SiOCH, modeled as methylated amorphous SiO2 with 2.8 Si-CH3 and 1.4 OH per nm², reaction C2F3O2* + H2 → CF3COOH + H* at a full inhibitor layer of CF3COOH (bound by CF3COOH + OH* → C2O2F3* + H2O; 0.7 per nm²), cell footprint 1.45 nm² by r2SCAN+rVV10 (remark: one patch of a glass that a learned potential made; the slab may have a lower form) -> dTS(H–O) of the bond formed in the reaction 1.35 Å, dTS(H–Si) of the bond formed in the reaction 1.70 Å, H-H distance at the transition state, for a bond that the reaction breaks 0.91 Å, dTS(O–Si) of the bond cleaved in the reaction 1.86 Å, lower bound on the imaginary frequency along the reaction coordinate at the transition state 695 cm⁻¹, zero-point energy correction to the transition-state energy relative to the separated reactants 0.15 eV